Calculated properties

Q: What does r2SCAN give for Ca3MoO6(0 1 1) (space group P21/c)?
A: The surface energy per unit area is 1.10 J/m^2.

Task: estimate the PBEsol result for HfTi2Ge (space group Cmcm).
Answer: atomic volume 17.1 A^3/atom

Q: What does HSE06 give for Ba2ZnAs2 (space group Ibam)?
A: The calculated energy band gap is 1.21 eV.

Task: estimate the r2SCAN result for Cu4ThZn2(2 1 1) (space group I4/mmm).
Answer: surface energy per unit area 1.54 J/m^2